PBE0-D3(BJ)/SMD//B3LYP-D4 predicts that the aqueous cleavage of the Si-O bond of Si(OH)3-OAl(OH)2(H2O) (a cluster model of a silicate of Al) by water (helped by H3PO4) (3 further explicit waters, etchant at 1 mol/L, associative path) (remark: this method missed its lab check; includes the metal's uptake of water; the metal may hold too few waters; forms with a further bridge, which can be much lower, were left out) has a ΔG of the reactant complex vs. separated reactants (25 °C) of -27.2 kJ/mol, a Gibbs free energy of the first transition state (Si-O bond formation and H transfer) relative to the separated reactants at 25 °C of 42.7 kJ/mol, a Gibbs free energy of the second intermediate (adduct) relative to the separated reactants at 25 °C of 28.5 kJ/mol and a Gibbs free energy of TS3 (Si-O bond cleavage) relative to the separated reactants at 25 °C of 35.7 kJ/mol.
r2SCAN with HSE06 band edges + a polaron self-interaction correction gives Br replacing N in ScAl₇N₈ (space group Cm, No. 8) (an ordered alloy, on the 2a site with 4 Al neighbours at a mean 1.94 Å) an E_ZPL (hole capture, initial charge +1) of 4.54 eV, a reorganisation energy λ for hole capture by a centre of charge +1 of 0.68 eV, an avg. phonon energy (h⁺ capture at q = +1) of 84 meV, a lower limit on the Huang–Rhys factor for hole capture by a center of charge +1 of 8.1, a classical barrier ΔE_b for non-radiative hole capture in the +1 charge state of 5.47 eV and a spectral width of the emission at room temperature (h⁺ capture, initial q = +1) of 0.59 eV.